DFT results

According to DFT (r2SCAN), HfSnO4 (C2/c) has a shear modulus of elasticity of 90 GPa and an elastic modulus of 237 GPa. According to r2SCAN+rVV10, Ag3AuSb4Te4 (Pc) has a shear modulus of elasticity of 20 GPa and an elastic modulus of 51 GPa. At the r2SCAN+rVV10 level, Mg2HfN2 (P-3m1) shows a shear modulus of elasticity of 71 GPa and an elastic modulus of 180 GPa. According to r2SCAN+rVV10, CsAl3Te5 (P21/c) has a shear modulus of elasticity of 10 GPa and an elastic modulus of 25 GPa.